r2SCAN+SOC run on cubic Al12W (Im-3, no. 204), La(W), 1 out of 4 finished: DOS near EF (about ±0.4 eV) = 0.390 states/eV per atom